N3 Pu1 Y2 (C2/m) by r²SCAN -> ΔH$_{f}$ -1.81 eV atom⁻¹
TiFeCoNi (Pmmm) by r²SCAN -> ΔH$_{f}$ -0.24 eV atom⁻¹
hexagonal ScCo$_{2}$Ga$_{3}$ (P6/mmm, no. 191) by r²SCAN -> ΔH$_{f}$ -0.32 eV atom⁻¹
monoclinic Bi$_{3}$Se$_{4}$Br (C2/m, no. 12) by r²SCAN+rVV10 -> ΔH$_{f}$ -0.51 eV atom⁻¹
trigonal Y$_{2}$PdAl$_{6}$ (P$\bar{3}$m1, no. 164) by r²SCAN -> ΔH$_{f}$ -0.58 eV atom⁻¹
tetragonal In$_{6}$SnBi (P4/mmm, no. 123) by r²SCAN -> ΔH$_{f}$ 0.05 eV atom⁻¹
monoclinic C$_{6}$H$_{7}$ClN$_{2}$O$_{3}$ (P2$_{1}$/c, no. 14) by r²SCAN+rVV10 -> ΔH$_{f}$ -0.24 eV atom⁻¹
triclinic Ba$_{3}$Bi$_{2}$RuO$_{9}$ (P$\bar{1}$, no. 2) by r²SCAN -> ΔH$_{f}$ -2.03 eV atom⁻¹
hexagonal BaZn$_{3}$ (P6$_{3}$/mmc, no. 194) by r²SCAN -> ΔH$_{f}$ -0.18 eV atom⁻¹
triclinic C$_{12}$H$_{11}$NO$_{4}$ (P$\bar{1}$, no. 2) by r²SCAN+rVV10 -> ΔH$_{f}$ -0.25 eV atom⁻¹
monoclinic Tl$_{3}$U$_{2}$PuTe$_{6}$ (C2/m, no. 12) by r²SCAN+rVV10 -> ΔH$_{f}$ -0.91 eV atom⁻¹
monoclinic La$_{3}$Ce$_{2}$ThP$_{6}$ (C2/m, no. 12) by r²SCAN+rVV10 -> ΔH$_{f}$ -1.80 eV atom⁻¹
monoclinic Ca$_{6}$Ga$_{2}$O (P2$_{1}$/c, no. 14) by r²SCAN -> ΔH$_{f}$ -0.94 eV atom⁻¹
rhombohedral SrPaCl$_{6}$ (R$\bar{3}$, no. 148) by r²SCAN+rVV10 -> ΔH$_{f}$ -2.50 eV atom⁻¹
tetragonal Ba$_{2}$InGa$_{3}$Al$_{4}$ (P$\bar{4}$m2, no. 115) by r²SCAN -> ΔH$_{f}$ -0.40 eV atom⁻¹
Fe3Ge (Pmmn) by r²SCAN -> ΔH$_{f}$ -0.01 eV atom⁻¹
monoclinic C$_{14}$H$_{12}$Br$_{2}$N$_{2}$Pb (C2/c, no. 15) by r²SCAN+rVV10 -> ΔH$_{f}$ -0.13 eV atom⁻¹
rhombohedral Rb$_{6}$SnF$_{12}$ (R$\bar{3}$, no. 148) by r²SCAN -> ΔH$_{f}$ -2.60 eV atom⁻¹
CsK2Au3 (P4/mmm) by r²SCAN -> ΔH$_{f}$ -0.32 eV atom⁻¹
monoclinic NaGeTcO$_{5}$ (C2/c, no. 15) by r²SCAN -> ΔH$_{f}$ -1.77 eV atom⁻¹
trigonal CsTlCaBr$_{6}$ (P312, no. 149) by r²SCAN+rVV10 -> ΔH$_{f}$ -1.47 eV atom⁻¹
YMnFe4 (F-43m) by r²SCAN -> ΔH$_{f}$ 0.08 eV atom⁻¹
tetragonal Mg$_{2}$Rh$_{5}$GaB$_{2}$ (P4/mbm, no. 127) by r²SCAN -> ΔH$_{f}$ -0.71 eV atom⁻¹
cubic SrPaF$_{6}$ (Fm$\bar{3}$m, no. 225) by r²SCAN -> ΔH$_{f}$ -4.12 eV atom⁻¹